Computed values

tetragonal Ge2V in I4/mmm by r²SCAN -> density 7.502 g/cm³, mean distance to the nearest neighbour 2.637 Å, lattice constant a 3.260 Å, lattice constant c 8.175 Å, mean distance from the V site to its 10 nearest neighbours 2.677 Å
SiO2 in P6222 by PBEsol -> lowest optical phonon at the zone centre (negative if imaginary) -65.13 cm⁻¹, mean electronic relative permittivity 2.370, long-wavelength refractive index (mean over directions) 1.540, birefringence (extraordinary less ordinary index) 0.006; vs lab value: refractive index 1.54 (high (β) quartz, at 589 nm, mean over directions, high-temperature form), size of the birefringence 0.007 (β-quartz (high temperature), high-temperature phase); SiO2 (amorphous): electronic permittivity 2.25